DFT results

With r2SCAN, we obtain for ZnNb$_{14}$Ta [P4/mmm, #123] an interband ε2 (3 eV) of 18 and an interband ε2 (5 eV) of 18.
With r2SCAN, we obtain for BiCuPd$_{2}$ [Fm$\bar{3}$m, #225] an interband ε2 (0.5 eV) of 44, an interband ε2 (0.75 eV) of 33, an interband ε2 (1 eV) of 20, an interband ε2 (1.25 eV) of 16, an interband ε2 (1.5 eV) of 11 and an interband ε2 (2 eV) of 10.
With r2SCAN, we obtain for GaCu$_{2}$LaSi [I4mm, #107] an interband ε2 (0.5 eV) of 17, an interband ε2 (0.75 eV) of 26, an interband ε2 (1 eV) of 21, an interband ε2 (1.25 eV) of 17, an interband ε2 (1.5 eV) of 14 and an interband ε2 (2 eV) of 14.
Calculations on Pd8Sn2P [C2/m] with r2SCAN yield an interband ε2 (0.5 eV) of 47, an interband ε2 (0.75 eV) of 43, an interband ε2 (1 eV) of 37, an interband ε2 (1.25 eV) of 32, an interband ε2 (1.5 eV) of 26 and an interband ε2 (2 eV) of 17.